magnesium orthosilicate (Mg2SiO4) in P-3m1, biaxially strained by -2.4% in the (0001) plane, cell otherwise fixed | HSE06 | ⟨d_NN⟩ 1.751 Å | distance from silicon to the closest atom in its first coordination shell 1.608 Å | longest center-to-vertex distance in the Si coordination polyhedron 1.647 Å
GeSiC in P-3m1, -3.6% biaxial strain in the (0001) plane, other dimensions held | r2SCAN+rVV10 | ⟨d_NN⟩ 1.877 Å | distance from carbon to the closest atom in its first coordination shell 1.816 Å | longest center-to-vertex distance in the C coordination polyhedron 1.998 Å
indium fluoride (InF3) in R-3c, biaxially strained by +1.5% in the (0001) plane, cell otherwise fixed | PBEsol | ⟨d_NN⟩ 2.085 Å | distance from indium to the closest atom in its first coordination shell 2.085 Å | longest center-to-vertex distance in the In coordination polyhedron 2.085 Å
Ge5Si4C3 in Pm, +3.6% [001]/[010] shear strain | r2SCAN | ⟨d_NN⟩ 1.988 Å | distance from carbon to the closest atom in its first coordination shell 1.587 Å | longest center-to-vertex distance in the C coordination polyhedron 2.116 Å
TaVO5 in Pmc21, +4.5% biaxial strain in the (001) plane, other dimensions held | PBEsol | ⟨d_NN⟩ 1.780 Å | distance from tantalum to the closest atom in its first coordination shell 1.827 Å | longest center-to-vertex distance in the Ta coordination polyhedron 2.054 Å
titanium dioxide (TiO2) in Ama2, in the GeO2 lattice | r2SCAN | ⟨d_NN⟩ 1.801 Å | average distance from the Ti site to its 4 nearest neighbors 1.803 Å
Ga4Al2As3Bi3 in P3m1, +5.4% [11-20]/[0001] shear strain | r2SCAN | ⟨d_NN⟩ 2.538 Å | distance from bismuth to the closest atom in its first coordination shell 2.650 Å | longest center-to-vertex distance in the Bi coordination polyhedron 2.748 Å
Fe6InGe in P4/mmm, +4.5% shear strain between [110] and [001] | PBEsol | ⟨d_NN⟩ 2.513 Å | distance from iron to the closest atom in its first coordination shell 2.479 Å | longest center-to-vertex distance in the Fe coordination polyhedron 2.707 Å